DFT results

| formula | system | theory | remark | W 4f7/2 binding energy (referenced to the Fermi level, calibrated to one measured line) [eV] | ΔEB(W 4f7/2) relative to the substrate line [eV] | initial-state W 4f7/2 chemical shift referenced to the substrate signal [eV] | final-state relaxation term in BE(W 4f7/2) − BE(substrate W 4f7/2) [eV] |
|---|---|---|---|---|---|---|---|
| bare W(110) | surface W atom (bonded to 10 W, and to Hf of the adsorbate; 0.1 Å below the adsorbate-free surface's top heavy atom) beside intact adsorbed HfF4, coverage 0.88 per nm² | r2SCAN ΔSCF on r2SCAN+rVV10 geometries | its lab check passed, but had no case like this | 30.73 | -0.66 | -0.58 | -0.08 |